Computed values

crystal, space group, case, method, remark, result
"the aqueous conversion of [ZrF(OH)2(H2O)4]⁺ (pentagonal bipyramidal, singlet) to [ZrF(OH)2(H2O)5]⁺ (dodecahedral, singlet)", -, balanced by liquid water, r²SCAN-D4/SMD//B3LYP-D4 with no outer waters, not checked against measurements, standard-state Gibbs free energy change (25 °C) 20.3 kJ/mol
clean Ru(0001) surface, -, "reaction Hf(NMe2)4 → C8H23HfN4* + H* (by C-H scission; Hf(NMe2)4 = tetrakis(dimethylamido)hafnium) at a full inhibitor layer of CF3COOH (bound by CF3COOH → C2O2F3* + ½ H2; 6.3 per nm²), A = 1.57 nm² per cell", r²SCAN+rVV10, "not checked against measurements; a higher saddle may lie on the way; other bonds change too; the inhibitors move aside, over an unknown barrier", "TS energy relative to separated reactants 1.87 eV; ΔE‡ shift of the TS level by the inhibitor (inhibited − uninhibited, best site on each) 5.45 eV"
Rh (fcc) sigma-9 (221)[1-10] symmetric tilt boundary containing Mn, -, solute concentration at the boundary of 1 atom/0.87 nm², r2SCAN, this method missed its lab check, "E_seg,min (from a bulk Rh substitutional site, negative if bound) -0.12 eV"
gas-phase dissociative electron attachment e⁻ + GeMeI → GeMe⁻ + I, -, -, r²SCAN-D4//ωB97X-D3(BJ), not checked against measurements, 0 K thermochemical threshold energy 1.98 eV
amorphous InGaZnO4 of low density (5.53 g/cm³), -, "Ga atom (bonded to 4 O; 3.13 Å from the defect) at an O vacancy holding two H (charge 0; as two H on metals; the missing O was bonded to 3 In and 1 Ga; nearest metals Ga at 1.9 Å, In at 2.3 Å, In at 2.4 Å, In at 2.8 Å and In at 3.6 Å)", LAK on r²SCAN geometries, such values missed their lab check; a learned potential made the glass; includes a lasting rearrangement of the glass, ⁷¹Ga quadrupole coupling constant (C_Q) -14.1 MHz
Sc-doped wurtzite GaN with Sc on 8.33% of cation sites, -, "zero stress, one Ga44Sc4N48 SQS supercell, coherent switching path through the planar layered-hexagonal structure", r²SCAN+rVV10, -, spontaneous polarization P_s (half the switched charge along c) 130.4 μC/cm²; mean anion–cation relative displacement 1.262 Å; effective charge of an anion over its travel -2.98 e
L12 TaRh3, Pm-3m, -, RPBE + Boltzmann transport with electron-phonon scattering, the same calculation in r2SCAN missed its lab check on Hall coefficients for a constant mean free path, "normal Hall coefficient at 295 K (low field, negative for n-type conduction) 3.87 ×10⁻¹⁰ m³/C; phonon-limited Hall mobility μ_H at 295 K 41 cm²/Vs"
amorphous In-Ga oxide (In:Ga = 1:1), -, "In atom (bonded to 6 O; 3.15 Å from the defect) at an O vacancy (charge +2; the missing O was bonded to 3 In; nearest metals In at 1.9 Å, In at 2.3 Å, In at 2.4 Å, In at 3.1 Å and Ga at 3.2 Å)", r2SCAN, "such values missed their lab check, which had only other elements; a learned potential made the glass", ¹¹⁵In NMR quadrupolar coupling parameter C_Q -202 MHz; quadrupolar asymmetry parameter η_Q 0.68
AlN(10-10) with NH2 and H coadsorbed one per site on all first-layer Al and N atoms respectively, -, "band of the C-H stretch of CH2 bonded to C and N (the highest in wavenumber of 3 such; one mode per cell) at the reacting site after the step N-H* + Hf(NEtMe)4 → N-Hf(NEtMe)3* + HNEtMe, in-plane cell area of 0.9 nm²", PBEsol, the product may have lower forms, harmonic frequency 2939 cm⁻¹
"fluorinated wurtzite ZnO(10-10), with 11.9 F per nm²", -, "Cl atom (bonded to 2 Zn of the surface) of reacted HfCl4 (split into Cl3Hf (on F, O and Zn) and Cl (on Zn)), coverage 0.75 per nm²", r²SCAN on r²SCAN+rVV10 geometries, "the surface is metastable, as it has a lower form; other products may be lower", ground-state QTAIM charge of Cl -0.56 e; q_Bader(Cl) with the core hole (hole charge included) 0.10 e; gain in QTAIM electron population of the adsorbate due to the core hole (exaggerates the charge transfer) 0.30
amorphous SiO2 with 4.1 OH per nm², -, "reaction O-[C3H9Si]* + InMe3 → O-InMe2* + [C3H9Si]Me (InMe3 = trimethylindium) at a full inhibitor layer of (dimethylamino)trimethylsilane (bound by SiMe3(NMe2) + H* → SiC3H9* + C2H7N; 2.8 per nm²), 1.45 nm² cell, gas at 10 Pa", transition-state theory on HSE06-D3(BJ)//r²SCAN+rVV10, not checked against measurements; one patch of a glass that a learned potential made; the slab has a lower form; with estimated vibrations, "lg(r_net / s⁻¹) per site, competing pathways excluded, T = 150 °C -23.3; lg(r_net / s⁻¹) per site, competing pathways excluded, T = 250 °C -19.4; lg(r_net / s⁻¹) per site, competing pathways excluded, T = 350 °C -16.7"
"e + WF4(OH) → F + WF3(OH)+ + 2e (dissociative ionization, gas phase)", -, -, PBE0-D3(BJ)//ωB97X-D3(BJ), not checked against measurements, 0 K thermochemical threshold energy 12.99 eV
the gas-phase reaction Ru(C4H6)(CO)3 → Ru(C4H6)(CO)2 + CO, -, C4H6: butadiene, PBE0-D3(BJ), this method missed its lab check, "bond-breaking enthalpy at 298 K 178.6 kJ/mol; entropy of reaction, ΔS_rxn (T = 298 K, P = 1 bar) 163 J/(mol K)"
dissociation of SiCl4* into SiCl3* and Cl* on the Si-terminated HfSi(210) surface (lattice parameters b < c < a), -, -, optB88-vdW//rev-vdW-DF2, the same calculation in rev-vdW-DF2 missed its lab check; the saddle is mainly another motion than the bond's breaking, activation energy (E_a) relative to the adsorbed reactant state 0.26 eV; TS energy vs. gas-phase reactant -0.48 eV
gas-phase reaction [Ti(CF3)4]2 → 2 Ti(CF3)4, -, -, ωB97M(2)//PBE0-D3(BJ), "not checked against measurements; the functionals disagree widely; a species has a lower, rearranged form", reaction enthalpy for dissociation at 298 K 255.9 kJ/mol
•Si≡O_3 centre near the Si(001)/SiO2 interface (model 4), -, "3.3 Å deep in a-SiO2, measured from interface 1", r2SCAN, one site in one model; shallow levels aren't counted; its depth differs with its charge, preferred charge state for a Fermi level at the Si valence-band edge 1 e; stable charge state at the Si CBM 0.00 e